Calculated properties

r2SCAN on r2SCAN+rVV10 geometries run on bare monoclinic HfO2(001), surface Hf atom (bonded to 5 O, and to O of the adsorbate; 0.7 Å below the adsorbate-free surface's top heavy atom) beside reacted MoO2Cl2 (split into ClMoO2 (on Hf and O) and Cl (on Hf)), coverage 0.95 per nm² (remark: the surface is metastable, as it has a lower form; other products may be lower) finished: ground-state Bader charge of Hf = 2.62 e, Hf Bader charge (core-hole state, incl. hole charge) = 2.77 e